NaNb3O8 in C2/c / r2SCAN meta-GGA / mean separation ⟨d⟩ between sodium and its 6 closest neighbors 2.375 Å
sodium scandium manganese selenide (Na<sub>2</sub>ScMnSe<sub>4</sub>) in P2/m, monoclinic / r2SCAN meta-GGA / mean separation ⟨d⟩ between sodium and its 6 closest neighbors 2.975 Å
sodium lithium iron oxide (NaLi<sub>2</sub>Fe<sub>3</sub>O<sub>6</sub>) in C2/m, monoclinic / HSE06 hybrid DFT / mean separation ⟨d⟩ between sodium and its 6 closest neighbors 2.263 Å / mean separation ⟨d⟩ between lithium and its 6 closest neighbors 2.214 Å
sodium nickel oxide (NaNiO<sub>2</sub>) in P2<sub>1</sub>/c, monoclinic / r2SCAN meta-GGA / mean separation ⟨d⟩ between sodium and its 6 closest neighbors 2.334 Å
Na2LiI3Br6 in C2/m / DFT (PBEsol) / mean separation ⟨d⟩ between sodium and its 6 closest neighbors 2.978 Å / mean separation ⟨d⟩ between lithium and its 6 closest neighbors 2.735 Å
NaICl<sub>2</sub> in C2/c, monoclinic / r2SCAN meta-GGA / mean separation ⟨d⟩ between sodium and its 6 closest neighbors 2.873 Å
KNa<sub>2</sub>H<sub>2</sub>F in Amm2, orthorhombic / r2SCAN meta-GGA / mean separation ⟨d⟩ between sodium and its 6 closest neighbors 2.492 Å